DFT results

At the DFT-r2SCAN level, ZrTiMn4 in C2/m shows a total magnetic moment per atom of 0.00 μB per atom. At the r²SCAN+rVV10 level, UPO4F2 in Pmmn, orthorhombic shows a total magnetic moment per atom of 0.00 μB per atom. According to DFT-r2SCAN, Co4Zr3As4 in Pm, monoclinic has a total magnetic moment per atom of 0.00 μB per atom. At the DFT-r2SCAN level, Ga2Ca6O in P21/c, monoclinic shows a total magnetic moment per atom of 0.22 μB per atom. At the DFT-r2SCAN level, CoTiGe2 in Pbam, orthorhombic shows a total magnetic moment per atom of 0.00 μB per atom. At the r²SCAN+U level, Ba3Nb2VO9 in P-3m1 shows a total magnetic moment per atom of 0.00 μB per atom. At the DFT-r2SCAN level, Ca8Al2Bi in Immm shows a total magnetic moment per atom of 0.15 μB per atom. At the DFT-r2SCAN level, Cr2Pd2C in R-3m shows a total magnetic moment per atom of 0.00 μB per atom. According to DFT-r2SCAN, PuRaF6 in R-3m, rhombohedral has a total magnetic moment per atom of 0.50 μB per atom. At the DFT-r2SCAN level, Ni9Mg2Sc in R-3m, rhombohedral shows a total magnetic moment per atom of 0.27 μB per atom. According to DFT-r2SCAN, Co2MgSc3 in P4/mmm, tetragonal has a total magnetic moment per atom of 0.18 μB per atom. At the r²SCAN+U level, Cu2CaSrO4 in I4/mmm, tetragonal shows a total magnetic moment per atom of 0.00 μB per atom.